Q: What does r2SCAN+rVV10 give for AgSnSe₂ (R3̄m)?
A: The plasma frequency along a is 5.06 eV, the plasma frequency along b is 5.06 eV, the plasma frequency along c is 4.57 eV and the highest plasma frequency of any direction is 5.06 eV.